Calculated properties

r2SCAN+rVV10 shifted to the HSE06 gap gives C17H17ClN2O [P-1] a refractive index n (λ → ∞) of 1.77, an ε_∞ of 3.15, a refractive index at a wavelength of 589 nm of 1.83, a birefringence in the long-wavelength limit of 0.312, a refractive-index anisotropy at 589 nm of 0.365 and an Abbe no. of 19.
r2SCAN shifted to the HSE06 gap gives Rb2Hf6O13 [C2/m] a refractive index n (λ → ∞) of 1.86, an ε_∞ of 3.46, a refractive index at a wavelength of 589 nm of 1.89, a birefringence in the long-wavelength limit of 0.066, a refractive-index anisotropy at 589 nm of 0.070 and an Abbe no. of 47.
r2SCAN+rVV10 shifted to the HSE06 gap gives C8H5CoKO5 [C2/c] a refractive index n (λ → ∞) of 1.72, an ε_∞ of 2.96, a refractive index at a wavelength of 589 nm of 1.76, a birefringence in the long-wavelength limit of 0.138, a refractive-index anisotropy at 589 nm of 0.150 and an Abbe no. of 26.
r2SCAN shifted to the HSE06 gap gives Li2SrZnF6 [R3] a refractive index n (λ → ∞) of 1.46, an ε_∞ of 2.14, a refractive index at a wavelength of 589 nm of 1.47, a birefringence in the long-wavelength limit of 0.014, a refractive-index anisotropy at 589 nm of 0.014 and an Abbe no. of 100.
r2SCAN+rVV10 shifted to the HSE06 gap gives SbCl3 [Pnma] a refractive index n (λ → ∞) of 2.01, an ε_∞ of 4.02, a refractive index at a wavelength of 589 nm of 2.07, a birefringence in the long-wavelength limit of 0.109, a refractive-index anisotropy at 589 nm of 0.128 and an Abbe no. of 21.
r2SCAN shifted to the HSE06 gap gives RaSrHfSnO6 [F-43m] a refractive index n (λ → ∞) of 1.97, an ε_∞ of 3.87, a refractive index at a wavelength of 589 nm of 2.00, an Abbe no. of 45, a photon energy at which the direct absorption coefficient reaches 1 μm⁻¹ of 5.91 eV and a theoretical offset of the absorption onset above the band gap of 0.34 eV.
r2SCAN+rVV10 shifted to the HSE06 gap gives Sn3PoS8 [R-3m] a refractive index n (λ → ∞) of 2.84, an ε_∞ of 8.08, a refractive index at a wavelength of 589 nm of 3.18, a birefringence in the long-wavelength limit of 0.276, a refractive-index anisotropy at 589 nm of 0.430 and a photon energy at which the direct absorption coefficient reaches 1 μm⁻¹ of 2.46 eV.
r2SCAN shifted to the HSE06 gap gives orthorhombic SrSnO3 [Pnma] a refractive index n (λ → ∞) of 1.93, an ε_∞ of 3.71, a refractive index at a wavelength of 589 nm of 1.96, a birefringence in the long-wavelength limit of 0.011, a refractive-index anisotropy at 589 nm of 0.011 and an Abbe no. of 32.
r2SCAN+rVV10 shifted to the HSE06 gap gives GaPSe4 [P-42c] a refractive index n (λ → ∞) of 2.49, an ε_∞ of 6.20, a refractive index at a wavelength of 589 nm of 2.67, a birefringence in the long-wavelength limit of 0.083, a refractive-index anisotropy at 589 nm of 0.075 and a photon energy at which the direct absorption coefficient reaches 1 μm⁻¹ of 2.91 eV.
r2SCAN+rVV10 shifted to the HSE06 gap gives RbNa3Ag2Sb2 [Pm] a refractive index n (λ → ∞) of 3.07, an ε_∞ of 9.43, a refractive index at a wavelength of 589 nm of 3.94, a birefringence in the long-wavelength limit of 0.662, a refractive-index anisotropy at 589 nm of 1.684 and a photon energy at which the direct absorption coefficient reaches 1 μm⁻¹ of 1.39 eV.
r2SCAN+rVV10 shifted to the HSE06 gap gives CsKGa2Cl8 [R-3] a refractive index n (λ → ∞) of 1.64, an ε_∞ of 2.70, a refractive index at a wavelength of 589 nm of 1.66, a birefringence in the long-wavelength limit of 0.002, a refractive-index anisotropy at 589 nm of 0.002 and an Abbe no. of 47.
r2SCAN+U shifted to the HSE06 gap predicts that Na3In2CrO6 [C2/m] has a refractive index n (λ → ∞) of 1.88, an ε_∞ of 3.54, a refractive index at a wavelength of 589 nm of 1.92, a birefringence in the long-wavelength limit of 0.105, a refractive-index anisotropy at 589 nm of 0.117 and an Abbe no. of 32.